Calculated properties

When VMg₆O₈ (Fm3̄m) is calculated with r2SCAN+U, the mean Bader charge (Mg) is 1.75 e, the mean Bader charge (V) is 2.17 e and the mean Bader charge (O) is -1.58 e. We ran r2SCAN+rVV10 on Sr₃Se₂S (Immm) and found that its mean Bader charge (Sr) is 1.51 e, its mean Bader charge (Se) is -1.50 e and its mean Bader charge (S) is -1.53 e. When AlAu₂Ba (P6₃/mmc) is calculated with r²SCAN, the mean Bader charge (Ba) is 1.32 e, the mean Bader charge (Au) is -1.43 e and the mean Bader charge (Al) is 1.53 e. We ran r2SCAN+rVV10 on GaTeCl (Pnnm) and found that its mean Bader charge (Ga) is 0.93 e, its mean Bader charge (Te) is -0.31 e and its mean Bader charge (Cl) is -0.62 e.